DFT results

HSE06 predicts that FeTa4Zn(101) surface [P4/mcc] (5.8 Å thick) has a computed electronic band gap of 0.00 eV.